Calculated properties

| formula | space group | method | computed band gap [eV] |
|---|---|---|---|
| Hf3C2 | P-3m1 | optB88-vdW | 0.00 |
| rhombohedral BiSb3S3 | R-3m | HSE06+D3(BJ) | 0.00 |